DFT results

crystal, case, functional, remark, result
"Cu2O(100) with a bridging OH density of 5.6 nm⁻², as a model of the native oxide on Cu", "reaction C4H10O3P* + H2 → BuPO3H2 + H* at a full inhibitor layer of butylphosphonic acid (bound by BuPO3H2 + OH* → PC4H10O3* + H2O; 5.6 per nm²), 1.43 nm² cell", HSE06-D3(BJ)//r2SCAN+rVV10, r2SCAN+rVV10 missed its lab check on layers' densities and losses, "reaction energy to the adsorbed products, relative to the separated reactants 0.44 eV; ΔE_rxn (separated reactants → separated products) 1.42 eV; desorption energy E_des of the gas-phase product 0.98 eV"
formation of CH3CH2CH2* and H* from adsorbed CH3CH2CH3 on (010)-oriented ScSi with Sc/Si surface termination (Miller indices for c < a < b), -, rev-vdW-DF2, not checked against measurements; the program warned about an electronic state, reaction energy for separately adsorbed reactants and products -0.02 eV
"methylated a-SiO2 representing SiOCH, with surface densities of 2.8 nm⁻² for Si-CH3 and 1.4 nm⁻² for OH", "reaction O-H* + Ru(acac)2(CO)2 → O-Ru(acac)(CO)2* + Hacac (Ru(acac)2(CO)2 = bis(acetylacetonato)dicarbonylruthenium) at a full inhibitor layer of (dimethylamino)trimethylsilane (bound by SiMe3(NMe2) + H* → SiC3H9* + C2H7N; 0.7 per nm²), 1.45 nm² cell", optB88-vdW//r2SCAN+rVV10, not checked against measurements; one patch of a glass that a learned potential made; the slab may have a lower form, "reaction energy to the adsorbed products, relative to the separated reactants -0.03 eV; ΔE_rxn (separated reactants → separated products) 1.44 eV"
amorphous Al2O3 with 7.2 OH/nm², "reaction C8H17S* + H* → OctSH at a full inhibitor layer of 1-octanethiol (bound by OctSH + OH* → C8H17S* + H2O; 4.5 per nm²), 1.11 nm² cell", r2SCAN+rVV10, this method missed its lab check on layers' densities and losses; one patch of a glass that a learned potential made; the slab has a lower form, energy of reaction to the adsorbed products 0.71 eV; ΔE_r (gaseous product desorbed) 1.78 eV; desorption energy E_des of the gas-phase product 1.07 eV
formation of MoO2* and NH3* from MoO2(NH3)* on the Mo/N-terminated (001) facet of β-phase Mo2N, -, rev-vdW-DF2, this method puts whole depositions too far uphill; the program warned about an electronic state, reaction energy for separately adsorbed reactants and products -0.14 eV
bare Pt(111) surface, "reaction Mo(cht)(CO)3 → C10H7MoO3* + H* (by C-H scission; Mo(cht)(CO)3 = tricarbonyl(cycloheptatriene)molybdenum), 1.07 nm² cell", rev-vdW-DF2//r2SCAN+rVV10, not checked against measurements; its electronic state is in doubt, "reaction energy to the adsorbed products, relative to the separated reactants -2.98 eV"
reaction Mo((CH3)3CN)2(N(CH3)2)2* → Mo((CH3)3CN)2(CH3NCH2)(N(CH3)2)* + H* on Mo(110), -, rev-vdW-DF2, this method puts whole depositions too far uphill, reaction energy for separately adsorbed reactants and products -0.90 eV
the reaction MoO(OH)* → MoO* + OH* on Si-terminated tetragonal MoSi2(112), -, RPBE//rev-vdW-DF2, this method puts whole depositions too far uphill, reaction energy for separately adsorbed reactants and products -0.37 eV